Simulation summary

K₂NaLaF₆ in P4/mcc | MS1 | total-energy difference E − E(ordered I4/m) 54.21 meV atom⁻¹